DFT results

With ωB97M-V/SMD//B3LYP-D4, we obtain for the seventh transition state in the aqueous cleavage of the Si-N bond of Si(OSiH3)(NH2)2-NHSiH3 (a cluster model of silicon oxynitride) by water (helped by H3PO4) (3 further explicit waters, etchant at 1 mol/L, associative path; at this point: H transfer) a Si-N Wiberg bond order (bond to the leaving group) of 0.46, an intrinsic atomic orbital charge on the central Si of 1.80 e and an intrinsic atomic orbital charge on the leaving N of -0.94 e. Calculations on the second intermediate minimum on the reaction profile for Si–N scission by NH2O⁻ in the water-solvated silicon nitride model cluster Si(NH2)2(OH)-NHSiH3 (3 further explicit waters, etchant at 1 mol/L, associative path; at this point: adduct) with ωB97M-V/SMD//B3LYP-D4 yield a Si-N Wiberg bond order (bond to the leaving group) of 0.31, an intrinsic atomic orbital charge on the central Si of 1.76 e and an intrinsic atomic orbital charge on the leaving N of -0.96 e. Calculations on the third transition state in the aqueous cleavage of the Si-N bond of Si(OSi(OH)3)(OH)2-NHSiH3 (a cluster model of nitride with silica on it) by water (3 further explicit waters, in pure water, associative path; at this point: Si-N breaks) with ωB97M-V/SMD//B3LYP-D4 yield a Si-N Wiberg bond order (bond to the leaving group) of 0.18, an intrinsic atomic orbital charge on the central Si of 1.91 e and an intrinsic atomic orbital charge on the leaving N of -0.97 e. Calculations on the fourth intermediate in the aqueous cleavage of the Si-N bond of SiF3-N(SiH3)2 (a cluster model of silicon nitride) by H2SO4 (3 further explicit waters, etchant at 1 mol/L, its parts already together, associative path; at this point: adduct) with ωB97M-V/SMD//B3LYP-D4 yield a Si-N Wiberg bond order (bond to the leaving group) of 0.43, an intrinsic atomic orbital charge on the central Si of 1.92 e and an intrinsic atomic orbital charge on the leaving N of -1.09 e. With ωB97M-V/SMD//B3LYP-D4, we obtain for the second transition state for cleavage of the Si-N bond in the silicon nitride cluster model Si(NH2)3-NHSiH3 by aqueous OH⁻ (3 further explicit waters, etchant at 1 mol/L, associative path; at this point: H transfer) a Si-N Wiberg bond order (bond to the leaving group) of 0.43, an intrinsic atomic orbital charge on the central Si of 1.70 e and an intrinsic atomic orbital charge on the leaving N of -1.04 e. Calculations on the intermediate in the aqueous cleavage of the Si-N bond of Si(OH)3-NH2 (a cluster model of silicon nitride) by HF with acetic acid (3 further explicit waters, etchant at 1 mol/L, its parts already together, associative path; at this point: adduct) with ωB97M-V/SMD//B3LYP-D4 yield a Si-N Wiberg bond order (bond to the leaving group) of 0.44, an intrinsic atomic orbital charge on the central Si of 1.91 e, an intrinsic atomic orbital charge on the leaving N of -0.77 e and a Si-F Wiberg bond order (new bond) of 0.51. Calculations on the second transition state for cleavage of the Si-N bond in the silicon nitride cluster model Si(NH2)3-NHSiF3 by aqueous OH⁻ (3 further explicit waters, etchant at 1 mol/L, associative path; at this point: Si-N breaks) with ωB97M-V/SMD//B3LYP-D4 yield a Si-N Wiberg bond order (bond to the leaving group) of 0.18, an intrinsic atomic orbital charge on the central Si of 1.76 e and an intrinsic atomic orbital charge on the leaving N of -1.24 e. Calculations on the sixth intermediate in the aqueous cleavage of the Si-N bond of Si(NH2)3-N(SiH3)2 (a cluster model of silicon nitride) by water (helped by HF) (3 further explicit waters, etchant at 1 mol/L, associative path; at this point: adduct) with ωB97M-V/SMD//B3LYP-D4 yield a Si-N Wiberg bond order (bond to the leaving group) of 0.40, an intrinsic atomic orbital charge on the central Si of 1.72 e and an intrinsic atomic orbital charge on the leaving N of -1.10 e.